* TlCuMnS2 [I-4m2]: DFT-r2SCAN nearest neighbours (Cu–S) 2.39 Å, nearest neighbours (Mn–S) 2.39 Å, nearest neighbours (Tl–S) 3.41 Å
* GdPtAl [Pnma]: DFT-r2SCAN states at the Fermi level 0.46 per eV per atom
* Tl5YCl8 [C2]: r²SCAN+rVV10 electrons per atom (filled shells, Tl 6s) 1.9, band centre from the valence band top (filled shells, Tl 6s) -3.10 eV, electrons per atom (filled shells, Tl 6p) 0.8, electrons per atom (filled shells, Y 4d) 1.6, electrons per atom (filled shells, Cl 3p) 5.4, band centre from the valence band top (filled shells, Cl 3p) -2.00 eV
* La6TeO12 [R-3]: DFT-r2SCAN hole mass (in the ab plane) 4.5 m_e, hole mass (along c) 11 m_e
* chalcopyrite CuBS2: DFT-r2SCAN distance to the next valence band 0.23 eV
* AgGeS2 [Pmn2_1]: DFT-r2SCAN reflectance (450 nm) 25 %, reflectance (550 nm) 27 %, reflectance (633 nm) 32 %, reflectance (650 nm) 33 %
* La3MgAg4 [P4/mmm]: DFT-r2SCAN elastic constant (C11) 74.4 GPa, elastic constant (C12) 33.4 GPa, elastic constant (C13) 52.5 GPa, elastic constant (C33) 66.8 GPa, elastic constant (C44) 11.7 GPa, elastic constant (C66) 10.4 GPa
* SmDyNCl3 [C2/m]: r²SCAN+rVV10 field gradient Vzz (N) 1.77 ×10²¹ V/m², field gradient's asymmetry (N) 0.22, quadrupole coupling size (N) 0.873 MHz, highest NQR line (N) 0.702 MHz
* Mg8Pt2Si [Immm]: DFT-r2SCAN width of hyperbolic range 0.00 eV, mean interband ε2 from 800 to 2500 nm 34
* RbSmGeSe4 [P2_12_12_1]: r²SCAN+rVV10 shifted to the HSE06 gap (remark: 4f levels left out) calculated onset above band gap 0.18 eV, onset of direct absorption at 10 per μm 3.15 eV, direct absorption at 589 nm 0.00 per μm, efficiency of an ideal solar cell 0.5 μm thick by direct absorption 8.2 %
* La2Ni4GeSi3 [P-4m2]: DFT-r2SCAN shear modulus 60.8 GPa, Young's modulus 158 GPa, Poisson ratio 0.30, density 6.81 g/cm³, hydrostatic bulk modulus 128 GPa, universal anisotropy index 0.66
* NaFeI4 [I-4]: r²SCAN+U+rVV10 formation energy -0.6 eV per atom